DFT results

Compound & Symmetry & Method & Remark & Net moment [μB per atom] \\
\hline
Li2VSiO5 & P4/nmm, tetragonal & DFT (PBE) & - & 0.00 \\
TaMoO4 & P2/c, monoclinic & r2SCANh & - & 0.00 \\
WSiB & Pnma, orthorhombic & DFT (r2SCAN) & - & 0.00 \\
AgSbS2 & Fdd2, orthorhombic & HSE06+D3 & - & 0.00 \\
Ni5Mn7F24 & P312 & r2SCAN+U & - & 0.69 \\
Ca2Tb3Si3 & P63/mcm, hexagonal & DFT (r2SCAN) & 4f moments left out & 0.11 \\
TaTcO4 & P-1, triclinic & DFT (r2SCAN) & the magnetic order is undecided & 0.17 \\
Cd2CrO4 & Fd-3m, cubic & DFT (PBE) & - & 0.00 \\
ThClF3 & C2/m, monoclinic & hybrid DFT (HSE06) & - & 0.00 \\
Tl2PtO2 & Ibam, orthorhombic & r2SCAN+rVV10 & - & 0.00 \\
GaCrSe3 & Fddd, orthorhombic & DFT (PBE) & - & 0.00 \\
FeCrF7 & Imma, orthorhombic & r2SCAN+U & - & 0.00 \\
Cs2EuSiTe4 & I-42m, tetragonal & DFT (PBE) & - & 0.88 \\
Ca5MgSn3 & Imm2 & DFT (r2SCAN) & - & 0.00 \\
TeOF2 & Pnma & r2SCAN+rVV10 & - & 0.00 \\
BaAgFeIrO6 & R3, rhombohedral & r2SCAN+U & - & 0.00 \\
LiPbLuO4 & Cmc21, orthorhombic & DFT (r2SCAN) & - & 0.00 \\
KI & Pm-3m, cubic & DFT (PBE) & - & 0.00 \\
YRh6SnB2 & Fm-3m, cubic & DFT (r2SCAN) & - & 0.00 \\
ScPdSi & Pnma, orthorhombic & DFT (r2SCAN) & - & 0.00 \\
Ca2GaSi & Amm2 & DFT (r2SCAN) & - & 0.00 \\
LaZnNS & R3m, rhombohedral & hybrid DFT (HSE06) & - & 0.00 \\
Ba2MnBi2 & Ibam, orthorhombic & r2SCAN+rVV10 & - & 0.00 \\
CsCuTe & Cmcm, orthorhombic & DFT (r2SCAN) & - & 0.00 \\